Calculated properties

r2SCAN run on NaSb in P4/mmm, wavelength: 288, thickness: 10 finished: reflectance difference between polarizations at 288 nm = 6 points